With r2SCAN with HSE06 band edges, we obtain for the W<sub>La</sub> defect in alpha-La<sub>2</sub>W<sub>2</sub>O<sub>9</sub> (Wyckoff position 2i (0.12, 0.41, 0.27)) a 300 K emission peak width (FWHM) for capture of a VBM hole by the +2 charge state of 0.71 eV.